Computed values

| Compound | System | Method | Remark | Principal value of A(⁴⁷Ti) with the smallest magnitude [MHz] | Intermediate-magnitude principal value of the ⁴⁷Ti hyperfine tensor [MHz] | ⁴⁷Ti hyperfine matrix eigenvalue with the largest absolute value [MHz] | a_iso^core(⁴⁷Ti) [MHz] |
|---|---|---|---|---|---|---|---|
| rutile (titanium dioxide) | O vacancy defect, charge +1, spin 1/2, about Cs symmetry, nucleus: Ti with 6 O at 1.99 to 2.05 Å, with the most spin | HSE06 | hardly checked against measurements for such a metal; the defect's images may have set the spin's place; much of the isotropic part may be the PAW potential's error; its structure isn't quite that of the measured centre; the orbital term is left out, and may be large | 11.4 | 21.3 | 54.9 | 46.1 |